First-principles data

According to scalar-relativistic ωB97M-V, an isolated pair of neutral Cr and Sb atoms (lowest electronic state found, relative to the separate atoms) (remark: not checked against measurements) has an interaction energy (0.7 Å apart) of 620.1 eV, an interaction energy (0.8 Å apart) of 385.2 eV, an interaction energy (0.9 Å apart) of 251.5 eV, an interaction energy (1 Å apart) of 167.0 eV, an interaction energy (1.1 Å apart) of 110.7 eV and an interaction energy (1.2 Å apart) of 72.93 eV.

At the scalar-relativistic Hartree-Fock level, an isolated system of one neutral titanium atom and one neutral bromine atom (lowest electronic state found, relative to the separate atoms) (remark: not checked against measurements) shows an interaction energy (1.2 Å apart) of 56.23 eV, an interaction energy (1.3 Å apart) of 38.46 eV, an interaction energy (1.4 Å apart) of 25.60 eV, an interaction energy (1.5 Å apart) of 16.78 eV, an interaction energy (1.6 Å apart) of 10.58 eV and an interaction energy (1.8 Å apart) of 3.049 eV.